hybrid DFT (HSE06) gives MgPb₄Se₄S [Immm] (remark: doubtful: it includes the strain energy of another functional's geometry) a mixing energy relative to MgPb₄S₅ and MgPb₄Se₅ in the Immm structure of 1.696 meV/atom.